V_N–O pair near the Al2O3/GaN(0001) heterointerface, 6.2 Å into the GaN from interface 2, the N face, (000-1), of GaN against Al2O3; HISS (remark: one site in one model; shallow levels aren't counted); sole stable charge state within the GaN band gap: 1 e
interfacial N dangling bond backed by three Ga, with H added, in Si3N4/GaN(1-100), 1.1 Å into the GaN from interface 2; DFT-r2SCAN (remark: one site in one model; shallow levels aren't counted; a lower structure may be missing); sole stable charge state within the GaN band gap: 0.00 e
substitutional Si on the Ga site near the interface of Al0.25Ga0.75N grown pseudomorphically on GaN(0001), 3.6 Å into the GaN from interface 1, the Ga face, (0001), of GaN against Al0.25Ga0.75N; DFT-r2SCAN (remark: one site in one model; shallow levels aren't counted); sole stable charge state within the GaN band gap: 1 e
F-decorated V_O near the interface between SiO2 and the polar GaN surfaces, 1.4 Å into the amorphous SiO2 from interface 2, the N face, (000-1), of GaN against SiO2; DFT-r2SCAN (remark: one site in one model; shallow levels aren't counted); sole stable charge state within the GaN band gap: 1 e